compound	symmetry	case	functional	remark	result
gas-phase reaction CH3CH(CH3)CH3 → CH3CHCH3 + CH3	-	-	a collision-limit estimate on r²SCAN-D4//PBE0-D3(BJ) with Lindemann falloff	not checked against measurements	log10 of an upper bound on the rate constant in s⁻¹ (300 °C, in 100 Pa of N2) -9.9
CuAl	C2/m	0.2 at.% excess Al, cell with β = 125°	PBEsol + transition-state theory with r²SCAN vibrations	the same calculation in r2SCAN missed its lab check on diffusion in compounds; leaves out a mechanism that could be faster; a lower path may exist	Arrhenius activation energy at 300 °C of the net-transport (not tracer) diffusivity of Al (along b) 1.51 eV; log10 of the net-transport (not tracer) diffusivity of Al in cm²/s at 100 °C (along b) -22.9; log10 of the net-transport (not tracer) diffusivity of Al in cm²/s at 300 °C (along b) -15.8; log10 of the net-transport (not tracer) diffusivity of Al in cm²/s at 400 °C (along b) -13.8